The reaction SiH3Cl(g) → SiH2Cl* + H* (dissociative adsorption) at two neighbouring top atoms (bare Si and bare Si) on otherwise H-covered Si(111) (1.15 nm² cell) was studied in r2SCAN+rVV10, where its TS distance between the two Si atoms that become bonded equals 2.96 angstrom, its R(H-Si) in the transition-state geometry, new bond equals 2.16 angstrom, its R(Si-H) in the transition-state geometry, bond broken equals 1.54 angstrom and its lower bound on the imaginary frequency of the transition state equals 204 cm^-1.